Computed values

ordered PdIn0.75Al0.25 (space group R3) was studied in HSE06, where its electronic DOS in a window of about ±0.4 eV centered on the Fermi energy equals 0.244 states/eV per atom.
Within mBEEF, a neutral V_{Si} center (site 2 of 4) in Si7C3 (space group I-4m2) (50-atom supercell) is found to have an electronic DOS in a window of about ±0.4 eV centered on the Fermi energy of 0.052 states/eV per atom.
Within WC, a Cu_{Ru} center in SrRuGe3 (space group I4mm) (substituted fraction x = 1/5) is found to have an electronic DOS in a window of about ±0.4 eV centered on the Fermi energy of 0.462 states/eV per atom.
Hf2Pt9Pd (space group P4/mmm) was studied in PBEsol (remark: doubtful), where its electronic DOS in a window of about ±0.4 eV centered on the Fermi energy equals 0.823 states/eV per atom.
Within SG4, a neutral V_{Hf} center (next to 4 Se and 2 Te) in HfSeTe (space group Cm) (27-atom supercell) is found to have an electronic DOS in a window of about ±0.4 eV centered on the Fermi energy of 0.405 states/eV per atom.
Within PBEsol, a Pd_{Si} center in dihafnium silicide (space group I4/mcm) (with 12.5% palladium) is found to have an electronic DOS in a window of about ±0.4 eV centered on the Fermi energy of 0.645 states/eV per atom.
Within r2SCAN+SOC, a neutral V_{Y} center (next to 3 As, 2 P and 1 S) in Y8As4P3S (space group R-3m) (32-atom supercell) is found to have an electronic DOS in a window of about ±0.4 eV centered on the Fermi energy of 0.200 states/eV per atom.
A neutral Ru_{Ti} center in TiRuIrSn (space group I-4m2) (32-atom supercell) was studied in r2SCAN-L, where its electronic DOS in a window of about ±0.4 eV centered on the Fermi energy equals 0.401 states/eV per atom.
Within r2SCAN, Mn2Fe3Ge3 (space group R-3m) is found to have an electronic DOS in a window of about ±0.4 eV centered on the Fermi energy of 0.749 states/eV per atom, a near-E_F spin polarization of -42.84 % and a highest spin magnetic moment among all atomic sites of 3.060 μB.
PtIn5 (space group C2/m) was studied in HSE06, where its electronic DOS in a window of about ±0.4 eV centered on the Fermi energy equals 0.199 states/eV per atom.
Within r2SCAN, a neutral V_{Nb} center (next to 6 Se) in NbMoSSe3 (space group Pmm2) (24-atom supercell) (remark: doubtful: the cell, or its vacuum, may be too small for this result) is found to have an electronic DOS in a window of about ±0.4 eV centered on the Fermi energy of 0.376 states/eV per atom.
Within MS-B86bl, CaAg4P2 (space group P42/mnm) is found to have an electronic DOS in a window of about ±0.4 eV centered on the Fermi energy of 0.152 states/eV per atom.
A neutral Ta vacancy in TaPd (space group P4/mmm) (32-atom cell) was studied in HSE06, where its electronic DOS in a window of about ±0.4 eV centered on the Fermi energy equals 0.635 states/eV per atom.
An As_{Se} center (3-fold site) in Ti4MnSe8 (space group R-3m) (substituted fraction x = 1/16) was studied in r2SCAN, where its electronic DOS in a window of about ±0.4 eV centered on the Fermi energy equals 0.436 states/eV per atom, its near-E_F spin polarization equals -13.16 %, its net spin magnetization integrated over the cell equals 8.224 μB and its highest spin magnetic moment among all atomic sites equals 4.134 μB.
IrGaO4 (space group I41md) was studied in r2SCAN, where its electronic DOS in a window of about ±0.4 eV centered on the Fermi energy equals 0.355 states/eV per atom.
W substituting for Mo in MoRh4 (space group C2/m) (1 in 6) was studied in r2SCAN, where its electronic DOS in a window of about ±0.4 eV centered on the Fermi energy equals 1.086 states/eV per atom.
Within PBEsol, CuGa5 (space group I4/mcm) is found to have an electronic DOS in a window of about ±0.4 eV centered on the Fermi energy of 0.322 states/eV per atom.
Within v2-sregTM, a neutral Ni_{Ti} center in G-phase Ti6Ni7Al16 (29-atom supercell) is found to have an electronic DOS in a window of about ±0.4 eV centered on the Fermi energy of 0.503 states/eV per atom.
Sb substituting for Bi in Sc2PBi (space group P63/mmc) (1 in 8) was studied in r2SCAN, where its electronic DOS in a window of about ±0.4 eV centered on the Fermi energy equals 0.405 states/eV per atom.
Hf2TiPt9 (space group P4/mmm) was studied in r2SCAN, where its electronic DOS in a window of about ±0.4 eV centered on the Fermi energy equals 0.378 states/eV per atom.
Within HSE06, a Nb_{Zr} center in YSc2ZrSb2 (space group I4mm) (substituted fraction x = 1/5) is found to have an electronic DOS in a window of about ±0.4 eV centered on the Fermi energy of 0.610 states/eV per atom.
Hf4TaSe10 (space group C2/m) was studied in r2SCAN-L, where its electronic DOS in a window of about ±0.4 eV centered on the Fermi energy equals 0.276 states/eV per atom.
Ir substituting for Pt in Ti3Pt (space group Pm-3n) (25% Ir) was studied in PBEsol, where its electronic DOS in a window of about ±0.4 eV centered on the Fermi energy equals 1.236 states/eV per atom.
A neutral V_{Ta} center (next to 2 Mo, 6 Ta and 6 W) in Ta5W5Mo2 (space group C2/m) (36-atom supercell) was studied in rev-vdW-DF2, where its electronic DOS in a window of about ±0.4 eV centered on the Fermi energy equals 0.650 states/eV per atom.
NbW3S6Se2 (space group P3m1) was studied in rVV10, where its electronic DOS in a window of about ±0.4 eV centered on the Fermi energy equals 0.218 states/eV per atom.
Within HSE06, a neutral V_{Si} center (site 2 of 5) in GeSi8C3 (space group Pmm2) (48-atom supercell) is found to have an electronic DOS in a window of about ±0.4 eV centered on the Fermi energy of 0.126 states/eV per atom.
Within HSE03, a neutral V_{B} center (site 7 of 8) in Fe5Co3B8 (space group Pm) (32-atom supercell) is found to have an electronic DOS in a window of about ±0.4 eV centered on the Fermi energy of 0.278 states/eV per atom, a near-E_F spin polarization of -20.95 %, a net spin magnetization integrated over the cell of 29.82 μB and a highest spin magnetic moment among all atomic sites of 2.645 μB.
Within TM, a Ti_{Nb} center in NbVSb4 (space group Cm) (substituted fraction x = 1/6) is found to have an electronic DOS in a window of about ±0.4 eV centered on the Fermi energy of 0.392 states/eV per atom.
Te substituting for P in Cu5AlP (space group P4/mmm) (1 in 4) was studied in LDA, where its electronic DOS in a window of about ±0.4 eV centered on the Fermi energy equals 0.319 states/eV per atom.
Within mBEEF, a neutral Ni vacancy (11-fold site) in Ni6HfGe4 (space group P-6m2) (33-atom cell) is found to have an electronic DOS in a window of about ±0.4 eV centered on the Fermi energy of 0.501 states/eV per atom.
distrontium cuprate (space group Immm) was studied in OFR2, where its electronic DOS in a window of about ±0.4 eV centered on the Fermi energy equals 0.127 states/eV per atom.
Within HSE06, a Sb_{Bi} center in Pd2AuBi (space group Fm-3m) (substituted fraction x = 1/8) is found to have an electronic DOS in a window of about ±0.4 eV centered on the Fermi energy of 0.289 states/eV per atom.